compound; space group; case; method; remark; result
sixth transition state in the aqueous cleavage of the Si-N bond of Si(NHSiH3)2F-NHSiH3 (a cluster model of silicon nitride) by water (helped by H3PO4); -; "3 further explicit waters, etchant at 1 mol/L, associative path; at this point: Si-O breaks and H transfer"; ωB97M-V/SMD//B3LYP-D4; -; "bond order (Wiberg) of the Si–N linkage to the departing fragment 0.43; charge of the central Si in Knizia's intrinsic atomic orbital scheme 1.77 e; leaving N atom charge (IAO) -0.91 e"
amorphous Al2O3 with 7.2 OH per nm²; -; "MoO2Cl2 adsorbed on a full inhibitor layer of benzotriazole (bound by benzotriazole + OH* → C6H4N3* + H2O; 3.6 per nm²), 1.11 nm² cell"; optB88-vdW//r2SCAN+rVV10; "not checked against measurements; one patch of a glass that a learned potential made; the slab has a lower form"; molecular adsorption energy (negative if bound) -0.60 eV
vacant N site near the interface of Si3N4 on both polar faces of GaN; -; interface 1, GaN (0001) (Ga face)/amorphous Si3N4, d = 1.2 Å into the Si3N4, site bonded to 1 Ga + 2 Si atoms; TASK; "one site in one model; a metastable level in HSE06; the glass itself may hold the carrier; the same calculation in HSE06 missed its lab check"; Et − Ev (+3/+2), GaN 0.62 eV
Cl/Si(100)-(2×1) (two Cl per dimer, one on each atom); -; one impact of a neutral 50 eV Ar atom, incident along the normal, aimed at a point 0.1 Å from the highest atom, which is Cl, on a line that passes 0.10 Å from Cl 1.9 Å above the top and 0.67 Å from Si at the top, slab at 0 K, at the moment of the greatest force on the projectile; RPBE on r2SCAN geometries; "not checked against measurements; one trajectory, not a mean"; potential energy relative to the slab at rest and the projectile at infinity 26.50 eV
gas-phase dissociation Cu(acac)(OH2) → Cu(OH2) + acac; -; acac: acetylacetonato; ωB97M-V//ωB97X-D3(BJ); not checked against measurements; BDE at 0 K 3.89 eV
anatase-type TiO2 with Zr occupying 4 of the Ti sites in 8 formula units; -; one SQS supercell relaxed to zero stress, P21 symmetry; r2SCAN+rVV10; not checked against measurements; "mean bond distance around Zr 2.073 Å; shortest Zr bond length 2.020 Å; ECoN(Zr) 5.9; max. Zr displacement from ideal site 0.14 Å; mean bond distance around Ti 1.960 Å; shortest Ti bond length 1.888 Å"
gas-phase dissociation Pd(allyl)2⁺ → Pd(allyl)⁺ + allyl; -; -; ωB97M-V//ωB97X-D3(BJ); not checked against measurements; ΔE of dissociation at 0 K 1.85 eV
hcp Ru; -; diffusion of the Nb_Ru-V_Ru complex, path: the lowest for long-range travel; PBEsol; "a rival form or path lies close; this method missed its lab check"; "volume of migration, defined as +∂Em/∂p 2.8 Å3; rate of change of the diffusion barrier with equibiaxial tensile strain in the (001) plane -72 meV/%; lowest (signed) strain coefficient of the migration energy among orientations, under uniaxial tension along [100] -67 meV/%; maximum strain derivative of the migration barrier over orientations, uniaxial stress along [100] (tensile strain positive) 34 meV/%"
the reaction Hf(NH3)* → Hf* + NH3* on Hf/N-terminated HfN(100); -; -; harmonic transition-state theory on RPBE//rev-vdW-DF2; the program warned about an electronic state; "lg(k_fwd/s⁻¹) at 200 °C 3.6; lg(k_fwd/s⁻¹) at 300 °C 5.1; lg(k_fwd/s⁻¹) at 400 °C 6.1; log10 of the reverse rate constant in s⁻¹ at 300 °C, per site at unit coverages 7.7"
the gas-phase dissociative ionization e⁻ + InEt3 → InEt2⁺ + C2H5 + 2 e⁻; -; -; r2SCAN-D4//ωB97X-D3(BJ); not checked against measurements; thermochemical onset at 0 K 7.85 eV
neutral Ar atom interacting with a neutral Os atom in vacuum; -; lowest-energy state found, zero impact parameter, as a function of c.m. collision energy; scalar-relativistic MP2; "not checked against measurements; lacks spin-orbit coupling, which matters here"; "apsis of the collision at 1 eV 2.298 Å; apsis of the collision at 3 eV 1.955 Å; apsis of the collision at 10 eV 1.616 Å; apsis of the collision at 30 eV 1.348 Å; apsis of the collision at 100 eV 1.071 Å"
AlN(0001) with 75% of the surface Al atoms bearing NH2 and 25% bearing NH3; -; reaction N-H* + Ru(C6H6)(chd) → N-Ru(chd)(C6H6·H)* (Ru(C6H6)(chd) = (benzene)(1,3-cyclohexadiene)ruthenium), supercell area of 1.00 nm²; ωB97M-V//r2SCAN+rVV10; "r2SCAN+rVV10 missed its lab check on barriers; a higher saddle may lie on the way; a lower path may exist; the polar slab has an unscreened field"; "transition-state energy relative to the adsorbed state 3.86 eV; apparent activation energy relative to the separated reactants 3.12 eV"
(-111)-oriented monoclinic HfO2 after surface hydroxylation (2.3 × 10¹⁴ terminal and 2.3 × 10¹⁴ bridging OH groups/cm²); -; "C atom (in C2F3O2; bonded to 2 O and C) of reacted CF3COOH (split into C2F3O2 (on Hf) and H (on O)), adsorption density 0.76 nm⁻²"; r2SCAN on r2SCAN+rVV10 geometries; "other products may be lower; less sure, as electrons probably drifted into a level that the hole pulls down"; "final-state partial charge on C from Bader analysis, including the charge of the core hole 0.58 e; Bader electron gain ΔN of the adsorbate in response to core ionization (overestimates the transferred charge) 0.32"
the gas-phase reaction Ru(hfac)2(CO)2 → Ru(hfac)2(CO) + CO; -; hfac: hexafluoroacetylacetonato; a collision-limit estimate on PBE0-D3(BJ); not checked against measurements; "common logarithm of an upper bound on the high-pressure-limit rate constant in s⁻¹ at 200 °C -1.7; common logarithm of an upper bound on the high-pressure-limit rate constant in s⁻¹ at 300 °C 1.7; common logarithm of an upper bound on the high-pressure-limit rate constant in s⁻¹ at 400 °C 4.1"
SiPh(OMe)3 adsorbed on bare Co(0001); -; undissociated, 0.68 molecules/nm²; r2SCAN+rVV10; -; "length of the shortest adsorbate-to-surface C-Co bond 2.01 Å; length of the shortest adsorbate-to-surface O-Co bond 2.22 Å; largest change in C-C bond length on adsorption 0.049 Å; largest-magnitude change in Si-C bond length on adsorption (signed) -0.033 Å; largest-magnitude change in C-O bond length on adsorption (signed) 0.018 Å"
monoclinic HfO2(010) between Pt(111) electrodes; -; "Hf atom (bonded to 6 O at 2.00 to 2.23 Å; 3.0 Å into the monoclinic HfO2(010) from the electrode's outer plane) in a stack"; r²SCAN; one small model of the interface; "ground-state net Bader charge on the hafnium atom 2.68 e; on-site electron population difference, core-hole state minus ground state, in bands within ~1 eV of EF 0.15"
Ta(CH3O)3(NH3)(ads) → Ta(CH3O)3(ads) + NH3(ads) on ε-TaN(10-11) (N termination); -; -; r2SCAN+rVV10//rev-vdW-DF2; the same calculation in rev-vdW-DF2 missed its lab check; Ea from the adsorbed reactant 1.02 eV
gaseous IrF3(NH2); -; name: amidotrifluoroiridium; ωB97X-D3(BJ); -; "zero-point vibrational energy (ZPVE) 0.894 eV; smallest harmonic wavenumber 155 1/cm; highest ν_harm 3687 1/cm"
amorphous In-Ga-Zn oxide (In:Ga:Zn = 10:1:1); -; "O atom (of a hydroxyl; neighbours In at 2.08 Å (which has 5 O), In at 2.20 Å (6 O), In at 2.58 Å (7 O); H at 0.990 Å; 0.99 Å from the defect) at interstitial H (charge -1; as a hydroxyl; nearest metals In at 2.6 Å, In at 2.7 Å, In at 2.7 Å, In at 2.8 Å and In at 2.9 Å)"; HSE06 on r2SCAN geometries; "such values missed their lab check; a learned potential made the glass; it may ionize in a larger cell; metals trap two of the electrons, and in HSE06 such forms are almost never as stable as charge +1"; "¹⁷O C_Q -4.97 MHz; quadrupolar asymmetry 0.72"
reaction BH2Br(g) + e⁻ → BH2⁻(g) + Br(g); -; -; r2SCAN-D4//ωB97X-D3(BJ); "not checked against measurements; a ground state's spin is unsure"; thermochemical onset at 0 K 4.01 eV
the gas-phase reaction HfCpCl3 + SiH3OSiOSiH3 → Hf(SiCl(OSiH3)2)CpCl2; -; "second reactant: a molecular model of a twofold Si, which is a silylene; surface modeled: silica"; ωB97X-D3(BJ); another of the model's groups binds in the highest saddle, which may lie too low; "molar entropy of the transition structure for elementary step 1 of 2 on the singlet PES relative to the separated reactants (298 K, 1 bar) -232.3 J/(mol K); change in zero-point energy from the free reactants to the transition state of step 1 of 2 on the singlet surface 6.5 kJ mol⁻¹"
amorphous InGaZnO4 (cooled at 270 K/ps); -; "In atom (bonded to 6 O; 3.53 Å from the defect) at interstitial H (charge -1; as H on metal; nearest metals Ga at 1.6 Å, Ga at 2.2 Å, In at 2.2 Å, Ga at 2.8 Å and Zn at 3.0 Å)"; HSE06 on r2SCAN geometries; "such values missed their lab check, which had only other elements; a learned potential made the glass; usually not the lowest form at this charge"; QCC C_Q for In-115 241 MHz
Mo(110) with 5.4 Cl per nm² on its terrace; -; etch step *MoO2Cl + *Cl → MoO2Cl2(g) (the Mo is an adatom, and takes Cl from the terrace), 1.12 nm² cell; r2SCAN+rVV10; -; Bader charge of the reacting Cl atom in the activated complex -0.63 e
Ca1 Ge1 Ni1; P4/nmm; geometry optimized at the r²SCAN level; LAK; -; ⟨vF⟩ 4.40 ×10⁵ m/s
baddeleyite (ZrO2); -; O monovacancy, charge -1, spin 1/2, on the O site with 4 Zr at a mean 2.21 Å, about C1 symmetry, nucleus: Zr with 6 O at 2.03 to 2.32 Å, 3.31 Å from the atom with the most spin; DD-PBE0 on HSE06 geometries; -; integrated spin magnetization in the atom's Voronoi volume 0.087 electrons
C1 Si1; P63mc; one B atom replacing one Si atom at the (5,3)-type triple Shockley SF on (0001), 4H polytype, Zhdanov symbol read towards the Si-terminated face, charge state q = -1; HSE06 on r2SCAN geometries (VASP); "not checked against measurements; uncertain by about 0.01 eV from the potential step across the fault"; "segregation energy (on the site nearest the fault plane, negative if bound, from the bulk's hexagonal site, from the side of the polar fault on which the guest's energy is lower) 0.112 eV; segregation energy (on the lowest site near the fault, negative if bound, from the bulk's hexagonal site, from the side of the polar fault on which the guest's energy is lower) 0.064 eV"
cubic InP; F-43m; La-for-In substitution, N_defect = 1E+20 cm-3, zero defect charge; PBEsol (partly with r2SCAN force constants) + T-matrix and Boltzmann transport; "the same calculation in r2SCAN missed its lab check; from a small supercell, whose images affect the defect strongly"; "average defect scattering rate of 0.5 THz phonons from mass contrast alone 0.0028 ns⁻¹; average defect scattering rate of 1 THz phonons from mass contrast alone 0.077 ns⁻¹; average defect scattering rate of 1.5 THz phonons from mass contrast alone 1.5 ns⁻¹; average defect scattering rate of 2 THz phonons from mass contrast alone 4.1 ns⁻¹; average defect scattering rate of 3 THz phonons from mass contrast alone 0.39 ns⁻¹"
reaction [Cu(H2O)6]²⁺ + C3H2O4²⁻ ⇌ [Cu(C3H2O4)(H2O)3] + 3 H2O in aqueous solution; -; ligand, in any protonation state: malonate; LC-ωPBE-D3(BJ)/SMD//B3LYP-D4 with no outer waters; "the same calculation in ωB97M-V/SMD missed its lab check; the method's mean absolute error on like measurements is 8.8 log units"; log stability constant (log₁₀ K) at 25 °C 20.7
reaction AlH2Br(g) + e⁻ → AlHBr⁻(g) + H(g); -; -; PBE0-D3(BJ)//ωB97X-D3(BJ); not checked against measurements; thermochemical onset at 0 K 1.70 eV
zinc-blende Si0.5Ge0.5; -; interstitial Fe atom, an ordered alloy, charge +1, spin 3/2, about C3v symmetry, nucleus: Si with 4 Ge at 2.40 Å, 4.65 Å from the atom with the most spin, mean of 3 alike; PBEsol on HSE06 geometries; the isotropic part lacks core polarization; "isotropic ²⁹Si hyperfine parameter A_iso -3.59 MHz; ²⁹Si anisotropic HFCC A_aniso (A∥ = A_iso + 2A_aniso) -0.60 MHz"
Pb1 Pt1; P63/mmc; geometry optimized at the r²SCAN level; PBEsol; -; "G/A (ballistic) across (0001) 0.618 ×10¹⁵ S/m²; G/A (ballistic) across (10-10) 0.816 ×10¹⁵ S/m²; G/A (ballistic) across (11-20) 0.812 ×10¹⁵ S/m²; G/A (ballistic) across (10-11) 0.750 ×10¹⁵ S/m²"
the aqueous cleavage of the Si-Si bond of Si(OH)F-Si on an edge of a ten-atom cage cut from silicon and capped with H, as on a (100) face (a cluster model of silicon) by OH⁻; -; 3 further explicit waters, etchant at 1 mol/L, associative path; ωB97M-V/SMD//B3LYP-D4; this method missed its lab check; Gibbs energy ΔG of the post-reactive complex relative to the reactants at infinite separation (25 °C) -116.5 kJ mol⁻¹